First-principles data

HfPd₆In (P4/mmm, No. 123), neutral In vacancy (VIn), cell size N_atoms = 32 by r²SCAN → average outward displacement of the defect's nearest neighbors -0.012 Å, maximum host-atom displacement Δr_max 0.023 Å
AuNi₅Se₈ (F-43m, No. 216), neutral Se vacancy (VSe) (next to 1 Au and 3 Ni), pure-element reservoirs, 28-atom supercell by PBEsol → formation energy 1.2 eV
Cr₃CAs (Cmcm, No. 63) by LDA (remark: not the ground state) → density of states within about 0.4 eV of the Fermi energy 1.085 states/eV per atom, spin polarization ratio near the Fermi energy -0.08 %, maximum local spin moment 0.031 Bohr magnetons
La₉In₃C₂ (P-3m1, No. 164), neutral In vacancy (VIn) (site 2 of 2), cell size N_atoms = 28 by PBEsol → density of states within about 0.4 eV of the Fermi energy 0.948 states/eV per atom
Fe₂Ga₂S₅ (P-3m1, No. 164), sheet, 2-layer slab by LDA (remark: not the ground state) → density of states within about 0.2 eV of the Fermi energy 0.914 states/eV per atom, spin polarization ratio near the Fermi energy -64.11 %, maximum local spin moment 3.050 Bohr magnetons
La₅Pd₂Au (I4/mcm, No. 140) by r²SCAN → lattice parameter a 8.310 Å, c 12.99 Å
Ti₈Al₇Ge (Imma, No. 74), long dopant–dopant distance by AM05 → density of states within about 0.4 eV of the Fermi energy 0.850 states/eV per atom
Zn2Ta3NbN8 (R-3m) by r²SCAN (remark: doubtful: the cell and its end members may not have kept one structure) → ΔE_mix vs. Fd-3m ZnTa₂N₄ and Fd-3m ZnNb₂N₄ 0.650 meV atom⁻¹
Ta₂NbP₃, (10-10) film, ~10 Å slab cut parallel to {11-20} of the hexagonal parent structure, with W occupying the outermost Ta sites by HISS+SOC → vacuum work function 4.4 eV
LaInAl (P-6m2, No. 187) by vdW-DF3-opt1 (remark: doubtful: it includes the strain energy of another functional's geometry) → enthalpy of formation -0.5 eV/atom
L12 TiIr₃, Rh on the Ti site (RhTi), 1 in every 8 substituted by HSE06 → density of states within about 0.4 eV of the Fermi energy 0.476 states/eV per atom
CaAu2AgAl2 (P-3m1), (11-20) surface, 6.6 Å film by PBEsol → surface energy 1.2 J/m²